We ran PET-OMAD-S (machine-learned potential) on PtAu in Fd-3m and found that its formation energy per atom is 0.0 eV atom⁻¹.

When AgAl in Pmmn is calculated with DFT-PBE (remark: without LO-TO splitting), the highest Γ-point phonon frequency is 278 cm^-1.

We ran DFT-PBEsol on Mg2CdZnS4 in P3m1 and found that its softest optical mode frequency at q = 0 (negative if unstable) is 44.30 cm^-1.

When YIrC2 in Amm2 is calculated with DFT (r2SCAN), the DOS within ~0.2 eV of EF is 0.218 states/eV per atom and the average band velocity magnitude at EF is 4.151 10⁵ m/s.

When SnO2 in P42/mnm (at the lattice parameters of RuO2) is calculated with DFT-PBE (remark: without LO-TO splitting), the highest Γ-point phonon frequency is 922 cm^-1. In experiments on unstrained SnO2 (rutile, P42/mnm), the highest zone-centre phonon is 777 cm⁻¹ (single crystal, B2g mode).

We ran DFT-PBEsol on Cs6CuAgO2 in P-6m2 (ε_biax = -1.5% in the (0001) plane, all other strains zero) and found that its strain-induced change in total energy is 1.451 meV per atom and its avg. in-plane stress (+ = tension) is -0.350 GPa.

We ran DFT-PBE on Pd3Ge in Pm-3m and found that its formation energy per atom is -0.4 eV atom⁻¹.

When C3Si2 in R3m is calculated with MACE-MPA-0 (machine-learned potential), the V/N is 10 A^3/atom.

When InGa4AlN6 in Cm is calculated with DFT-PBE (remark: doubtful: it includes the strain energy of another functional's geometry), the formation energy per atom is -0.4 eV atom⁻¹.

When Si3C5 in Cm is calculated with DFT (LDA), the formation energy per atom is 0.7 eV atom⁻¹.

We ran DFT (LDA) on Si3Sn in P-4m2 (under biaxial strain of +0.8% in the (001) plane) and found that its strain-induced change in total energy is 1.213 meV per atom and its avg. in-plane stress (+ = tension) is 1.053 GPa.

When rutile VO2 in P42/mnm (under biaxial strain of +2.4% in the (110) plane) is calculated with DFT-PBEsol, the DOS within ~0.2 eV of EF is 0.549 states/eV per atom, the spin polarization near EF is 95.92 %, the largest on-site spin moment is 0.859 μB and the avg. in-plane stress (+ = tension) is 13.16 GPa.